NbTaS6 (space group Pm)
functional: PBE
net magnetic moment: 0.00 μB/atom

OsV3Ta2 (space group R-3m)
functional: r2SCAN
net magnetic moment: 0.00 μB/atom

MgCl2 (space group P4_2/mnm)
functional: r2SCAN
net magnetic moment: 0.00 μB/atom

InLiF4 (space group Pbcn)
functional: r2SCAN+rVV10
net magnetic moment: 0.00 μB/atom

Rb3Lu2(AsO4)3 (space group R-3c)
functional: r2SCAN
net magnetic moment: 0.00 μB/atom

CoTa2Si2 (space group Immm)
functional: PBE
net magnetic moment: 0.00 μB/atom

half-Heusler RhScTe
functional: r2SCAN
net magnetic moment: 0.00 μB/atom

NiSm2BaO5 (space group Immm)
functional: r2SCAN
remark: 4f moments left out
net magnetic moment: 0.00 μB/atom

MoTaSc2C4 (space group P6_3/mmc)
functional: r2SCAN
net magnetic moment: 0.00 μB/atom

Bi2WO6 (space group Fmm2)
functional: r2SCAN+U
net magnetic moment: 0.00 μB/atom

1T-ZrTe2 (space group P-3m1)
functional: r2SCAN+D4
net magnetic moment: 0.00 μB/atom

BiY2O2 (space group I4/mmm)
functional: r2SCAN
net magnetic moment: 0.00 μB/atom